The point defect V_Cu^× in cubic Cu3Pt in Pm-3m (Cu-rich environment, 32 atoms per supercell) was studied in PBEsol, where its ΔEf equals 1.53 eV.
The point defect V_Se^× (next to 1 Hf and 2 Zr) in a sheet of HfSe6TaZr (27-atom supercell, referenced to the pure elements) was studied in PBE (remark: doubtful: it includes the strain energy of another functional's geometry), where its ΔEf equals 2.79 eV.
Within MACE-MPA-0 (machine-learned potential), the point defect V_N^× (next to 1 Hf and 5 Zr) in triclinic ordered Hf0.25Zr0.75N in P-1 (32-atom supercell, referenced to the pure elements) is found to have a ΔEf of 3.05 eV.
The point defect C_i^× in orthorhombic C3GeSi4 in Amm2 (48-atom supercell, referenced to the pure elements) was studied in PET-MAD-S 1.6 (machine-learned potential), where its ΔEf equals 3.26 eV.
Within PBE, the point defect C_Ge^× (site 1 of 3) in 6H-germanium carbide (C-rich environment, 36 atoms per supercell) is found to have a ΔEf of 3.33 eV.
Within PBE, a neutral Zn vacancy in HgZnTe2 in R3m (28-atom cell, from the pure elements) is found to have a ΔEf of 2.12 eV.
A neutral O vacancy (next to 2 Al) in ScAlO3 in R32 (40-atom cell, from the pure elements) was studied in SevenNet-l3i5 (machine-learned potential), where its ΔEf equals 7.81 eV.
Within BLYP, the point defect V_Pd^× (site 2 of 3) in rhombohedral Pd4Y3 in R-3 (Pd-rich environment, 28 atoms per supercell) (remark: doubtful: it includes the strain energy of another functional's geometry) is found to have a ΔEf of 1.47 eV.
The point defect Vac_V^× in rock-salt vanadium carbide (V-rich environment, 32 atoms per supercell) was studied in rev-vdW-DF2 (remark: doubtful: it includes the strain energy of another functional's geometry), where its ΔEf equals 4.69 eV.
Within LDA, the point defect Mo_W^× in tetragonal ordered W0.5Mo0.5O3 in P4mm (32-atom supercell, referenced to the pure elements) (remark: doubtful: it includes the strain energy of another functional's geometry) is found to have a ΔEf of 1.02 eV.
The point defect V_Te^× (site 1 of 3) in orthorhombic Cd8SSeTe6 in Pmm2 (32-atom supercell, referenced to the pure elements) was studied in PBE (remark: doubtful), where its ΔEf equals 2.28 eV.
The point defect Al_i^× in rhombohedral aluminium sulfide in R-3c (Al-rich environment, 30 atoms per supercell) was studied in PBEsol, where its ΔEf equals 3.03 eV.
The point defect N_i^× in monoclinic HfMo2Si4Ti in Pm (32-atom supercell, referenced to the pure elements) was studied in SevenNet-0 (machine-learned potential), where its ΔEf equals 0.15 eV.
The point defect As_Sb^× in rhombohedral ordered AlAs0.5Sb0.5 in R3m (28-atom supercell, referenced to the pure elements) was studied in r²SCAN, where its ΔEf equals -0.82 eV.
Within PBE+D3(BJ), a neutral Hf vacancy in HfSnSSe3 in P3m1 (24-atom cell, from the pure elements) is found to have a ΔEf of 6.99 eV.
Within MACE-MPA-0 (machine-learned potential), the point defect V_Pd^× (14-fold site) in tetragonal Al2Pd3 in I4/mmm (Al-rich environment, 25 atoms per supercell) is found to have a ΔEf of 0.43 eV.